crystal & symmetry & system & functional & calculated band-gap energy [eV] \\
\hline
(001)-oriented MoSi2O6 surface & C2/c & 7.3 Å thick film & r2SCAN & 0.43 \\